{"formula": "Bi₂InPd₉", "sg": "P4/mmm", "xc": "r2SCAN", "states at the Fermi level [per eV per atom]": 0.31}
{"formula": "VNiTe₄", "sg": "C2/m", "xc": "r2SCAN+rVV10", "quadrupole coupling size (V) [MHz]": 5.49, "highest NQR line (V) [MHz]": 1.10}
{"formula": "C₄H₄CdCl₂N₆", "sg": "C2/c", "xc": "r2SCAN+rVV10", "elastic constant (C44) [GPa]": 10.7, "elastic constant (C55) [GPa]": 9.0, "elastic constant (C66) [GPa]": 9.9, "elastic constant (C15) [GPa]": 7.1, "elastic constant (C25) [GPa]": 2.5, "elastic constant (C35) [GPa]": 1.1}
{"formula": "AlRuY", "sg": "Pnma", "xc": "r2SCAN", "mean Bader basin volume (Y) [Å³]": 15.2, "mean Bader basin volume (Ru) [Å³]": 30.9, "mean Bader basin volume (Al) [Å³]": 10.6}
{"formula": "Pd₇MnTe₂", "sg": "I4/mmm", "xc": "r2SCAN", "field gradient Vzz (Mn) [×10²¹ V/m²]": 0.14, "field gradient's asymmetry (Mn)": 0.00, "quadrupole coupling size (Mn) [MHz]": 1.10, "highest NQR line (Mn) [MHz]": 0.331, "field gradient Vzz (Te) [×10²¹ V/m²]": -3.94, "field gradient's asymmetry (Te)": 0.00}
{"formula": "In₂ScF₅", "sg": "C2/c", "xc": "r2SCAN", "mean Bader basin volume (Sc) [Å³]": 8.2, "mean Bader basin volume (In) [Å³]": 29.0, "mean Bader basin volume (F) [Å³]": 15.9}
{"formula": "Y4Pt3Zn", "sg": "Imm2", "xc": "r2SCAN", "nearest neighbours (Pt–Zn) [Å]": 2.62, "nearest neighbours (Pt–Pt) [Å]": 2.85, "nearest neighbours (Y–Pt) [Å]": 2.86}
{"formula": "EuZnH4", "sg": "Pnma", "xc": "r2SCAN", "mean electron mass [m_e]": 1.10}
{"formula": "AgYS₂", "sg": "Pnma", "xc": "r2SCAN", "energy above hull [meV/atom]": 0.0, "cohesive energy [eV/atom]": 4.79, "density [g/cm³]": 4.75}
{"formula": "cubic BaSi₂", "measured": "BaSi2 (orthorhombic, BaSi2 type, Pnma): band gap = 1.3 eV (300 K, indirect; one of two listed values)", "xc": "r2SCAN", "computed band gap [eV]": 0.18}
{"formula": "Mg2Rh4Pt2B", "sg": "I4/mmm", "xc": "r2SCAN", "volume [Å³/atom]": 14.0}
{"formula": "Ho₂Te₅", "sg": "Cmcm", "xc": "r2SCAN+rVV10", "remark": "4f levels left out", "computed band gap [eV]": 0.00}